- gaseous germanium tetraiodide (GeI4), I atom (bonded to Ge; one of 4 alike), free molecule: r2SCAN ΔSCF on r2SCAN+rVV10 geometries core-level I 3d5/2 binding energy (from the vacuum level, calibrated to one measured line) 626.42 eV, core-level I 3d5/2 binding-energy shift (relative to I bonded to H in gaseous HI) -1.14 eV, initial-state part of the I 3d5/2 shift (relative to I bonded to H in gaseous HI) 0.22 eV, final-state (screening) part of the I 3d5/2 shift (relative to I bonded to H in gaseous HI) -1.36 eV
- pristine Cu(111), I atom (bonded to Zr, and to Cu of the surface; one of 2 alike) of intact adsorbed ZrI4, coverage 1.14 × 10¹⁴ cm⁻²: PBEsol ΔSCF on r2SCAN+rVV10 geometries (remark: its lab check passed, but had no case like this) core-level I 3d5/2 binding energy (from the Fermi level, calibrated to one measured line) 619.65 eV
- bare Mo(110), I atom (bonded to Hf, and to 3 Mo of the surface; one of 3 alike) of intact adsorbed HfI4, coverage 0.89 per nm²: RPBE ΔSCF on r2SCAN+rVV10 geometries (remark: its lab check passed, but had no case like this; partly dissociated, with a bond stretched by over 18%) core-level I 3d5/2 binding energy (from the Fermi level, calibrated to one measured line) 620.56 eV
- hydroxylated monoclinic HfO<sub>2</sub>(-111) surface (2.3 terminal OH/nm², 2.3 bridging OH/nm²), I atom (bonded to Hf) of intact adsorbed HfI4, coverage 0.76 × 10¹⁴ cm⁻²: PBEsol ΔSCF on r2SCAN+rVV10 geometries (remark: its lab check passed, but had no case like this; at best metastable, as a reacted form is lower; a bond of the surface opens) core-level I 3d5/2 binding energy (from the vacuum level of the adsorbate-free surface, calibrated to one measured line) 624.80 eV
- OH-terminated α-quartz SiO<sub>2</sub>(0001) with 9.7 OH nm⁻² as geminal silanols, I atom (bonded to Hf; one of 4 alike) of intact adsorbed HfI4, coverage 0.70 × 10¹⁴ cm⁻²: PBEsol ΔSCF on r2SCAN+rVV10 geometries (remark: its lab check passed, but had no case like this) core-level I 3d5/2 binding energy (from the vacuum level of the adsorbate-free surface, calibrated to one measured line) 625.18 eV
- clean α-Al<sub>2</sub>O<sub>3</sub>(0001) slab, I atom (in I3Si; bonded to Si) of reacted SiI4 (split into I3Si (on Al and O) and I (on Al)), coverage 0.73 × 10¹⁴ cm⁻²: HSE06 ΔSCF on r2SCAN+rVV10 geometries (remark: its lab check passed, but had no case like this; other products may be lower) core-level I 3d5/2 binding energy (from the vacuum level of the adsorbate-free surface, calibrated to one measured line) 625.79 eV
- bare TiN(100), I atom (bonded to C, and to Ti of the surface) of intact adsorbed EtI, coverage 0.86 per nm²: RPBE ΔSCF on r2SCAN+rVV10 geometries (remark: its lab check passed, but had no case like this) core-level I 3d5/2 binding energy (from the Fermi level, calibrated to one measured line) 620.72 eV
- β-Si<sub>3</sub>N<sub>4</sub>(0001) slab terminated by 6.0 NH<sub>2</sub> and 6.0 NH per square nanometer of surface, I atom (bonded to Si; accepting an H bond from N) of intact adsorbed SiH2I2, coverage 0.67 × 10¹⁴ cm⁻²: r2SCAN ΔSCF on r2SCAN+rVV10 geometries (remark: its lab check passed, but had no case like this) core-level I 3d5/2 binding energy (from the vacuum level of the adsorbate-free surface, calibrated to one measured line) 622.60 eV